Crystal; System; Method; Remark; Result
(101) face of α-cristobalite (SiO₂) bearing 4.9 single silanols (≡Si–OH) per square nanometre; reaction O-H* + SiMeCl3 → O-SiMeCl2* + HCl (first ligand exchange), 1.63 nm² surface cell; rev-vdW-DF2//r2SCAN+rVV10; r2SCAN+rVV10 missed its lab check on barriers; "E(TS) − E(adsorbed reactants) 0.81 eV; E(TS) − E(separated reactants) 0.36 eV; back-reaction barrier from the surface-bound products 1.19 eV; overall barrier E_b (biggest climb from any state to a downstream state, up to and including desorption) 0.81 eV"
silicon (100)-(2×1) with a single hydrogen on each dimer atom; etch step (*Si)2(*SiH)SiH + HBr(g) → (*Si)2(*SiH)SiBr + H2(g) (HBr replacing H), surface unit cell of 1.18 nm²; ωB97M-V//r2SCAN+rVV10; r2SCAN+rVV10 missed its lab check on barriers; "forward activation barrier starting from the adsorbed reactant 1.27 eV; energy of the TS referenced to the separated reactants 1.09 eV; energy barrier of the back reaction from the adsorbed products 2.02 eV; largest cumulative energy rise from any state to a later one on the reaction and desorption pathway 1.27 eV"